DFT results

Formula & Space group & Case & Method & Remark & Average electron effective mass [m₀] \\
\hline
WMoSe2S2 & P-6m2 & 2:2 superlattice & DFT-LDA & - & 0.48 \\
RbNaLi2Se4 & P-6m2 & 3:3 superlattice & GGA-PBEsol & - & 0.49 \\
WSeS (tungsten sulfoselenide) & P-3m1 & 2:2 superlattice & GFN1-xTB (tight binding) & - & 0.68 \\
Li2TaNbO6 & R3 & 1 + 1 superlattice & RPBE & doubtful & 1.37 \\
ZnSiS3 & Cc & - & GGA-PBE & - & 0.63 \\
Tl2TeCl6 & Fm-3m & - & r²SCAN & - & 0.55 \\
ordered Mg0.5Zn0.5Se & Pmc2_1 & 1:1 superlattice & DFT-LDA & - & 0.14 \\
rock-salt cesium bromide & - & - & GGA-PBEsol & - & 0.37 \\
MgGeAsP & P-4 & 2:2 superlattice & r²SCAN & - & 0.66 \\
ordered InI0.5Br0.5 & C2/m & 2:2 superlattice & GGA-PBE & - & 0.21 \\
Ga3AlP2SbAs & Pm & 2:2 superlattice & PW91 & - & 0.10 \\
ZrSnHf2O8 & Cmmm & 1:1 superlattice & mBJ & - & 0.86 \\
SrSeO3 & P21/m & - & GGA-PBEsol & doubtful & 1.21 \\
CsLuSeS & P2/m & 1:1 superlattice & r²SCAN & doubtful & 0.44 \\
SnGeSSe & Pm & - & DFT-LDA & - & 0.30 \\
CsLaZr2O6 & Amm2 & - & GGA-PBE & doubtful & 0.80 \\